Simulation summary

According to HSE06 hybrid DFT, Cu$_2$GaAsSe$_4$(100) surface in I$\bar{4}$2m, No. 121 (11.4 Å slab) (remark: doubtful: it includes the strain energy of another functional's geometry) has a surface energy of 0.55 J/m².
According to DFT (PBEsol), the (10-10) surface of Pd4Cu3Ga2 in P-3m1 (10.9 Å film) has a work function of 4.67 eV.
According to HSE12, CaPt$_2$AlSi(100) surface in P4/nmm, No. 129 (16.5 Å slab) (remark: doubtful: it includes the strain energy of another functional's geometry) has a surface energy of 1.11 J/m².
At the DD-r²SCANH level, LiLuPdGe in F-43m shows a calculated widest gap near the Fermi level of 0.590 eV and a calculated gap between filled and empty levels of 0.590 eV.
At the DFT (PBEsol) level, the (110) surface of In6HgTe4 in P-1 (4.0 Å film) shows an ionization energy of 4.62 eV.
According to optPBE-vdW, SrCaHfBiO6 in Cm (remark: doubtful: the average over energy may be far from the value at the Fermi level itself, and can even change the other way) has a density of states within about 0.4 eV of the Fermi level of 0.216 states/eV per atom.
At the HSE06 hybrid DFT level, TaNb$_2$Al(110) surface in P4/mmm, No. 123 (11.9 Å slab) shows a density of states within about 0.2 eV of the Fermi level of 0.560 states/eV per atom.
At the HSE06 hybrid DFT level, InAu$_2$Sb(11$\bar{2}$0) surface in P$\bar{6}$m2, No. 187 (6.5 Å slab) shows a work function of 4.63 eV.
At the WC level, a Pd-for-Pt substitution (site 1 of 3) in Zr$_3$Pt$_4$ in R$\bar{3}$, No. 148 (substitution level 1/16) shows a density of states within about 0.4 eV of the Fermi level of 0.663 states/eV per atom.
At the DFT (PBEsol) level, In4AlP4Sb in Imm2 (remark: without LO-TO splitting) shows a highest zone-center phonon of 385 cm⁻¹.
At the r2SCAN meta-GGA level, Bi substituting for Hg in Ag2HgSnSe2Te2 in Fmm2 (1 in 4) shows a substitution energy of 0.51 eV.
At the vdW-DF3-opt2 level, Li$_3$YAs$_2$(11$\bar{2}$0) surface in P$\bar{3}$m1, No. 164 (12.6 Å slab) shows an ionization energy of 4.06 eV.